Calculated properties

bare Rh(111), surface Rh atom (bonded to 9 Rh, and to F of the adsorbate; level with the adsorbate-free surface's top heavy atom; one of 2 alike) beside intact adsorbed SF4, coverage 1.01 per nm² by r²SCAN ΔSCF on r²SCAN+rVV10 geometries (remark: its lab check passed, but had no case like this) → core-level Rh 3d5/2 binding energy (from the Fermi level, calibrated to one measured line) 306.92 eV, core-level Rh 3d5/2 binding-energy shift (relative to the substrate's own line) -0.30 eV, initial-state part of the Rh 3d5/2 shift (relative to the substrate's own line) -0.33 eV, final-state (screening) part of the Rh 3d5/2 shift (relative to the substrate's own line) 0.03 eV